DFT results

compound, space group, case, functional, remark, result
hexagonal La₂O₃, -, "Cr_La, charge-state-specific ground-state geometry", r²SCAN, not checked against measurements, V_rel (q = 0) -4.3 Å³
diamond cubic Si, Fd-3m, "Al on Si's site next to Sn on Si's site, in its lowest form at each charge", r²SCAN, -, "V_rel (q = 0) 16.7 Å³; dE_f/dε for biaxial strain in the (001) plane, tension positive, q = 0 -128 meV/%; strain derivative of the defect formation energy for uniaxial stress along [110] (tensile strain positive), charge state 0, minimum over defect orientations -89 meV/%; strain derivative of the defect formation energy for uniaxial stress along [110] (tensile strain positive), charge state 0, maximum over defect orientations -31 meV/%"
3C-GaP, -, "V_Ga, charge-state-specific ground-state geometry", DD-r²SCAN, not checked against measurements, "ΔV_rel (q = -1, E_F = E_V) -8.0 Å³; relaxation volume at charge -1, Fermi level at the bottom of the conduction band -5.2 Å³; (dE_f/dε_∥)_min over orientations, (001) biaxial strain, tension positive, q = -1, E_F = E_VBM 19 meV/%; largest (most positive) strain derivative of the formation energy among defect orientations, (001) biaxial tension, charge state -1, Fermi level at the valence band maximum 68 meV/%; rate of change of the formation energy with uniaxial-stress tensile strain along [110], q = -1, Fermi energy at the valence band edge, lowest value over orientations -18 meV/%; maximum strain derivative of the defect formation energy over orientations, uniaxial tension along [110], charge state -1, Fermi level at the VBM 37 meV/%"
Au, Fm-3m, Ag on Au's site at the coherent twin boundary on (111), r²SCAN (VASP), -, V_rel (far from the fault) -0.1 Å³
monoclinic HfO2, P21/c, "interstitial Al, in the lowest form on its migration path", PBEsol, not checked against measurements, "ΔV_rel (q = +3, E_F = E_V) 5.6 Å³; relaxation volume at charge +3, Fermi level at the bottom of the conduction band 10.1 Å³"
α-Al2O3, R-3c, "Mg on Al's site next to a vacancy of O, in its lowest form at each charge", DD-r²SCAN, not checked against measurements, "ΔV_rel (q = +1, E_F = E_V) 5.4 Å³; relaxation volume at charge +1, Fermi level at the bottom of the conduction band 13.4 Å³; rate of change of the formation energy with equibiaxial tensile strain in (001), charge +1, Fermi level at the top of the valence band -76 meV/%; rate of change of the formation energy with uniaxial-stress tensile strain along [100], q = +1, Fermi energy at the valence band edge, lowest value over orientations -55 meV/%; maximum strain derivative of the defect formation energy over orientations, uniaxial tension along [100], charge state +1, Fermi level at the VBM 14 meV/%"
rock-salt MgO, -, "Fᵢ, ground-state configuration along the migration path", HSE06, not checked against measurements, "ΔV_rel (q = -1, E_F = E_V) 19.4 Å³; relaxation volume at charge -1, Fermi level at the bottom of the conduction band 9.1 Å³"
3C-SiC, F-43m, "vacancy of Si, in its lowest form at each charge", r²SCAN, not checked against measurements, "ΔV_rel (q = -1, E_F = E_V) 2.5 Å³; relaxation volume at charge -1, Fermi level at the bottom of the conduction band 2.9 Å³; rate of change of the formation energy with equibiaxial tensile strain in (001), charge -1, Fermi level at the top of the valence band -47 meV/%; formation energy change per unit tensile strain under [110] uniaxial stress, q = -1, E_F at the valence band maximum -25 meV/%"
alpha-Ge, -, "Snᵢ, ground-state configuration along the migration path", PBEsol, a rival form or path lies close; the same calculation in r2SCAN missed its lab check, "ΔV_rel (q = +2, E_F = E_V) 34.7 Å³; relaxation volume at charge +2, Fermi level at the bottom of the conduction band 48.8 Å³"
AlP, #216, "In substituting for Al at an intrinsic stacking fault (ISF) on (111), in the q = 0 charge state", r²SCAN (VASP), -, V_rel (far from the fault) 8.8 Å³
TaSi₂, #180, Cᵢ, r²SCAN, -, relaxation volume in a 243-site supercell 12.0 Å³; minimum interatomic distance between the defect atom and Si 1.77 Å; Bader charge of the C defect atom -2.49 e
wurtzite GaN, -, "Li_Ga–V_N complex, charge-state-specific ground-state geometry", r²SCAN, not checked against measurements, "ΔV_rel (q = +1, E_F = E_V) 8.2 Å³; relaxation volume at charge +1, Fermi level at the bottom of the conduction band 13.9 Å³; rate of change of the formation energy with equibiaxial tensile strain in (001), charge +1, Fermi level at the top of the valence band -191 meV/%; rate of change of the formation energy with uniaxial-stress tensile strain along [100], q = +1, Fermi energy at the valence band edge, lowest value over orientations -75 meV/%; maximum strain derivative of the defect formation energy over orientations, uniaxial tension along [100], charge state +1, Fermi level at the VBM -59 meV/%"
cubic InP, #216, "N_P–Hᵢ complex, charge-state-specific ground-state geometry", r²SCAN, -, "ΔV_rel (q = +1, E_F = E_V) -4.6 Å³; relaxation volume at charge +1, Fermi level at the bottom of the conduction band 9.0 Å³; rate of change of the formation energy with equibiaxial tensile strain in (001), charge +1, Fermi level at the top of the valence band 18 meV/%; rate of change of the formation energy with uniaxial-stress tensile strain along [110], q = +1, Fermi energy at the valence band edge, lowest value over orientations -17 meV/%; maximum strain derivative of the defect formation energy over orientations, uniaxial tension along [110], charge state +1, Fermi level at the VBM 35 meV/%"
wurtzite AlN, P63mc, "Zn on Al's site, in its lowest form at each charge", HSE06, not checked against measurements, "ΔV_rel (q = -1, E_F = E_V) 4.3 Å³; relaxation volume at charge -1, Fermi level at the bottom of the conduction band -2.7 Å³; rate of change of the formation energy with equibiaxial tensile strain in (001), charge -1, Fermi level at the top of the valence band -181 meV/%; formation energy change per unit tensile strain under [100] uniaxial stress, q = -1, E_F at the valence band maximum -64 meV/%"
wurtzite ZnO, -, "N_O–Hᵢ complex, charge-state-specific ground-state geometry", r²SCAN, not checked against measurements, "V_rel (q = 0) 2.8 Å³; dE_f/dε for biaxial strain in the (001) plane, tension positive, q = 0 0 meV/%; strain derivative of the defect formation energy for uniaxial stress along [100] (tensile strain positive), charge state 0, minimum over defect orientations -26 meV/%; strain derivative of the defect formation energy for uniaxial stress along [100] (tensile strain positive), charge state 0, maximum over defect orientations 13 meV/%"
CoSi2, Fm-3m, Re on Si's site, r²SCAN, -, relaxation volume in a 192-site supercell 4.8 Å³; minimum interatomic distance between the defect atom and Co 2.30 Å; Bader charge of the Re defect atom 0.28 e
HfZrO4, Pc, "Al on Hf's site next to a vacancy of O, an ordered alloy, in its lowest form at each charge", HSE06, not checked against measurements, V_rel (q = 0) -7.1 Å³
Al, Fm-3m, "interstitial H, most stable site, H next to 4 Al", r²SCAN, "rough, from a coarse k-mesh", trace of the relaxation volume tensor 3.0 Å³
InGaZnO₄, #10, "Hg_Ga, cation-ordered structure, lowest-energy configuration for each charge state", HSE06, not checked against measurements, "ΔV_rel (q = +1, E_F = E_V) 11.4 Å³; relaxation volume at charge +1, Fermi level at the bottom of the conduction band 15.1 Å³; rate of change of the formation energy with equibiaxial tensile strain in (001), charge +1, Fermi level at the top of the valence band -112 meV/%; formation energy change per unit tensile strain under [100] uniaxial stress, q = +1, E_F at the valence band maximum -46 meV/%"
body-centered cubic Ta, -, Mg_Ta, RPBE, the same calculation in PBEsol missed its lab check, "trace of the relaxation volume tensor 1.9 Å³; biaxial strain coefficient of the formation energy, (110) plane, tensile strain positive -21 meV/%; formation energy change per unit tensile strain under [100] uniaxial stress -5 meV/%"
Cu, #225, Al_Cu, PBEsol, this method missed its lab check, "trace of the relaxation volume tensor 2.7 Å³; biaxial strain coefficient of the formation energy, (111) plane, tensile strain positive -36 meV/%; formation energy change per unit tensile strain under [100] uniaxial stress -5 meV/%"
zinc-blende Si₀.₅Ge₀.₅, #216, "Y_Si, ordered alloy, lowest-energy configuration for each charge state", r²SCAN, not checked against measurements, "ΔV_rel (q = -1, E_F = E_V) 13.3 Å³; relaxation volume at charge -1, Fermi level at the bottom of the conduction band 16.1 Å³; rate of change of the formation energy with equibiaxial tensile strain in (001), charge -1, Fermi level at the top of the valence band -91 meV/%; rate of change of the formation energy with uniaxial-stress tensile strain along [110], q = -1, Fermi energy at the valence band edge, lowest value over orientations -59 meV/%; maximum strain derivative of the defect formation energy over orientations, uniaxial tension along [110], charge state -1, Fermi level at the VBM -29 meV/%"
cubic diamond (C), -, "Ge_C, charge-state-specific ground-state geometry", DD-r²SCAN, -, "V_rel (q = 0) 10.9 Å³; dE_f/dε for biaxial strain in the (001) plane, tension positive, q = 0 -568 meV/%; strain derivative of the defect formation energy under uniaxial tension along [110], charge state 0 -281 meV/%"
monoclinic ZrO₂, -, "Te_O, charge-state-specific ground-state geometry", r²SCAN, not checked against measurements, "ΔV_rel (q = -1, E_F = E_V) 14.5 Å³; relaxation volume at charge -1, Fermi level at the bottom of the conduction band 14.4 Å³"
bixbyite In₂O₃, -, "Gaᵢ, ground-state configuration along the migration path", r²SCAN, a rival form or path lies close; not checked against measurements, "ΔV_rel (q = +3, E_F = E_V) 22.1 Å³; relaxation volume at charge +3, Fermi level at the bottom of the conduction band 38.3 Å³"
alpha-quartz SiO₂, -, "Te_O, charge-state-specific ground-state geometry", r²SCAN, not checked against measurements, "V_rel (q = 0) 52.2 Å³; dE_f/dε for biaxial strain in the (001) plane, tension positive, q = 0 -227 meV/%; strain derivative of the defect formation energy for uniaxial stress along [100] (tensile strain positive), charge state 0, minimum over defect orientations -142 meV/%; strain derivative of the defect formation energy for uniaxial stress along [100] (tensile strain positive), charge state 0, maximum over defect orientations -60 meV/%"
rock-salt TaC, -, Si_C, PBEsol, not checked against measurements, "trace of the relaxation volume tensor 10.7 Å³; biaxial strain coefficient of the formation energy, (001) plane, tensile strain positive -382 meV/%; formation energy change per unit tensile strain under [100] uniaxial stress -165 meV/%"
L12 Al₃Sc, #221, Cd_Al, r²SCAN, not checked against measurements, "trace of the relaxation volume tensor 5.7 Å³; lowest (most negative or least positive) strain derivative of the formation energy among defect orientations, (001) biaxial tension -63 meV/%; (dE_f/dε_∥)_max over orientations, (001) biaxial strain, tension positive -48 meV/%; strain derivative of the defect formation energy for uniaxial stress along [100] (tensile strain positive), minimum over defect orientations -26 meV/%; strain derivative of the defect formation energy for uniaxial stress along [100] (tensile strain positive), maximum over defect orientations -14 meV/%"
RhAl, #221, "N bound to the Rh vacancy, N adjacent to 4 Al and 1 Rh", r²SCAN, "rough, from a coarse k-mesh", trace of the relaxation volume tensor -0.5 Å³
beta-Si₃N₄, #176, "Hg_Si, charge-state-specific ground-state geometry", HSE06, not checked against measurements, V_rel (q = 0) 15.9 Å³
zinc-blende GaAs, -, "Clᵢ, ground-state configuration along the migration path", r²SCAN, a rival form or path lies close; this method missed its lab check, "ΔV_rel (q = +1, E_F = E_V) 27.2 Å³; relaxation volume at charge +1, Fermi level at the bottom of the conduction band 45.0 Å³"
Ru, #194, As_Ru, r²SCAN, -, relaxation volume in a 216-site supercell 1.4 Å³; minimum interatomic distance between the defect atom and Ru 2.67 Å; Bader charge of the As defect atom -0.16 e